bare TiN(100), Mo(CO)6 adsorbed on a full inhibitor layer of trimethoxy(phenyl)silane (bound by SiPh(OMe)3 → SiC8H11O2* + CH3O*; 1.1 per nm²), 1.78 nm² cell by r²SCAN+rVV10 => d(O_ads–Ti_surf), shortest 2.27 Å, height of the precursor Mo atom above the topmost heavy atom of the undisturbed layer 0.5 Å, Bader net charge of the adsorbate -0.60 e